Simulation summary

near-interfacial O_i defect in an a-Al2O3/a-SiO2 stack, 0.1 Å into the amorphous SiO2 from interface 2, bonded to 1 Al + 1 O at charge +1, bonded to 3 Al at charge -2; r2SCAN meta-GGA (remark: one site in one model; one charge is only metastable; not converged with the cell's size; the same calculation in HSE06 missed its lab check); thermodynamic charge-state transition energy (+1/0) measured from the valence band top of amorphous Al2O3 -0.95 eV